layer of O atoms adsorbed on the Ru(10-11) surface, 15.1 O atoms per nm² by BEEF-vdW on rescaled rev-vdW-DF2 geometries (remark: the same calculation in rev-vdW-DF2 missed its lab check on pure metals) → mean adsorption energy per O atom (O taken from gaseous H2O minus H2, negative if exothermic) 0.50 eV
layer of O atoms adsorbed on the Pt(111) surface, 10.6 O atoms per nm² by r2SCAN+rVV10 on rescaled rev-vdW-DF2 geometries (remark: the same calculation in rev-vdW-DF2 missed its lab check on pure metals; the layer reconstructs the surface, and other reconstructions may be lower) → mean adsorption energy per O atom (O taken from gaseous H2O minus H2, negative if exothermic) 1.51 eV
atomic O adsorbed as a layer on the Sc-terminated (010) face of ScSi, axes c < a < b, 10.3 O atoms/nm² by RPBE on rescaled rev-vdW-DF2 geometries (remark: the same calculation in rev-vdW-DF2 missed its lab check on pure metals; metastable, as a structure with a displaced host atom lies lower) → mean adsorption energy per O atom (O taken from gaseous H2O minus H2, negative if exothermic) -1.34 eV